With r2SCAN+rVV10, we obtain for a-Se-Sb-Ge (20 at.% Sb and 16 at.% Ge, balance Se) (remark: a learned potential made the glass) a mass density ρ$_{m}$ of 4.68 g/cm³. With r2SCAN with HSE06's shift, we obtain for a-Si$_{32.1}$Mg$_{11.9}$O$_{15.7}$N$_{40.3}$ (remark: a learned potential made the glass) a calculated Tauc gap energy E$_{T}$ of 4.886 eV and a n at 633 nm of 1.896. Calculations on amorphous Zr-B-Si alloy (17 at.% B and 9 at.% Si, balance Zr) with r2SCAN (remark: a learned potential made the glass; this method failed its lab check) yield a total thermal conductivity κ$_{tot}$ at 600 K of 8.52 W/m-K. Calculations on a-Hf$_{26.8}$Si$_{11}$O$_{35.5}$N$_{26.7}$ with r2SCAN (remark: a learned potential made the glass) yield a static relative permittivity ε$_{r}$ of 17.458. With r2SCAN, we obtain for amorphous Fe-B-Si-Nb-Cu alloy (14 at.% B, 4 at.% Si, 2 at.% Nb and 1 at.% Cu, balance Fe) (remark: a learned potential made the glass) a mass density ρ$_{m}$ of 7.35 g/cm³. With r2SCAN+rVV10, we obtain for a-Zr-Y-O (cation ratio Zr:Y = 84:16) (remark: a learned potential made the glass) a Cahill-Pohl lower limit to the thermal conductivity at 300 K of 1.1 W/m-K, a high-T Cahill-Watson-Pohl minimum thermal conductivity of 1.2 W/m-K, a longitudinal sound velocity of 5.92 km/s and a transverse sound velocity v$_{t}$ of 3.11 km/s. With r2SCAN with HSE06's shift, we obtain for amorphous Si38Se41Te21 (remark: a learned potential made the glass) a n at 1550 nm of 2.383. Calculations on a vanadium substitutional on silicon in a-Si$_{3}$N$_{4}$ (mean across sites) with r2SCAN (remark: the same calculation in HSE06 failed its lab check in oxides; a learned potential made the glass) yield a (+/0) CTL above the VBM of 0.56 eV, a (0/−) CTL above the VBM of 1.74 eV and a (−/2−) CTL above the VBM of 2.65 eV.